DFT results

r2SCAN on r2SCAN+rVV10 geometries gives a Cl atom (bonded to Ta; accepting 2 H bonds from O; one of 3 alike) of intact adsorbed TaCl5 on ZrO2(-111) (monoclinic, hydroxylated, bridging OH at 4.5 nm⁻²) (coverage 0.75 per nm²) (remark: a bond of the surface opens) a Bader charge of Cl (ground state) of -0.60 e, a Bader charge of Cl (with the core hole, counting its charge) of 0.06 e, an adsorbate's gain of Bader electrons with the core hole (which overstates the charge transfer) of 0.17 and a range of the initial-state Cl 2p3/2 shifts over the like atoms (highest less lowest) of 0.28 eV.

r2SCAN on r2SCAN+rVV10 geometries gives a Cl atom (bonded to Hf; Cl-Hf 2.32 Å) of intact adsorbed HfCl4 on 4H-SiC (11-20), clean (coverage 0.93 per nm²) a Bader charge of Cl (ground state) of -0.59 e, a Bader charge of Cl (with the core hole, counting its charge) of 0.08 e and an adsorbate's gain of Bader electrons with the core hole (which overstates the charge transfer) of 0.26.

DFT (r2SCAN) gives a chlorine interstitial defect in CW [P-6m2, #187] (most stable site, Cl takes a site of C and pushes that atom out, Cl next to 6 W and 9 C, host C displaced off the lattice sites) a Bader charge of Cl of -0.85 e and a Bader volume of Cl of 12.4 Å³.

r2SCAN on r2SCAN+rVV10 geometries predicts that a surface Cl atom (bonded to Al of the adsorbate; 2.5 Å above the adsorbate-free surface's top heavy atom) beside reacted AlMeCl2 (split into AlCl3 (with Cl from the slab, with no bond to the surface) and CH3 (on Si)) on Si(100)-(2×1), with one Cl on each dimer atom (coverage 0.85 per nm²) (remark: other products may be lower) has a Bader charge of Cl (ground state) of -0.79 e and a Bader charge of Cl (with the core hole, counting its charge) of 0.03 e.